Simulation summary

| Crystal | Symmetry | System | Method | Remark | Result |
|---|---|---|---|---|---|
| MoWS₂Se₂ | Cm | freestanding sheet, 1 layer | GLLB-SC | - | CBM effective mass 0.49 m₀ |
| ilmenite CdSnO3 | R-3 | - | r2SCAN meta-GGA | - | cell volume per atom 13.1 Å³/atom |
| Sn₃TiS₈ | R3̄m | - | PET-OMat-S (machine-learned potential) | - | elastic stiffness constant C44 24.30 GPa |
| NbTa₃S₈ | Pmm2 | Se substitutional on S (Se_S) (site 1 of 4), 1 in 16 | PET-OMAD-S (machine-learned potential) | doubtful: it includes the strain energy of another functional's geometry | substitution energy 0.41 eV |
| Pb₄InTe₅(110) surface | I4/mmm | 9.6 Å film | DFT (PBE) | doubtful: it includes the strain energy of another functional's geometry | surface energy 0.20 J/m² |
| Au5CuSn6 | R-3 | - | r2SCAN+SOC | - | D(E) averaged from about 0.4 eV below to about 0.4 eV above EF 0.328 states/eV per atom |
| SnSi₂CGe₂(100) surface | I4̄m2 | 3.7 Å film | r2SCAN meta-GGA | doubtful | D(E) averaged from about 0.2 eV below to about 0.2 eV above EF 0.100 states/eV per atom |
| Ge₂SeTe | Cm | neutral Te on the Se site (Te_Se) (site 2 of 3), 36-atom cell, from the pure elements | PET-OMAD-S (machine-learned potential) | - | formation energy E_f 0.31 eV |